Calculated properties

crystal, space group, system, method, remark, result, expt.
NiCo2Se4, Fd-3m, -, r2SCAN meta-GGA, -, formation energy -0.37 eV per atom, -
AlInSb₂, R3m, -, DFT-LDA, -, elastic Debye temperature θD 241.1 K, -
cubic double perovskite MgO₆Sr₂Te, Fm3̄m, -, DFT-LDA, doubtful, hole conductivity effective mass (directional harmonic mean) 1.089 m0, -
GaP₂Sc, P3m1, -, rSCAN, doubtful: it includes the strain energy of another functional's geometry, formation energy -0.80 eV per atom, -
Pt6ZnSn, P4/mmm, +2.4% uniaxial strain along [001], GGA-PBE, -, average transverse strain -0.837 %, -
Ta2Se5, C2/m, -, GGA-PBE, -, V/N 35.5 A^3/atom, -
Ca₂LaO₆Ta, I4/m, -, GGA-PBEsol, -, calculated band gap Eg 3.44 eV, -
tetragonal chalcocite (Cu₂S), -, under uniaxial strain of +1% in the [110] direction, DFT-LDA, doubtful, hole conductivity effective mass (directional harmonic mean) 0.994 m0, "unstrained Cu2S (α, orthorhombic): hole mass 1.8 m_e"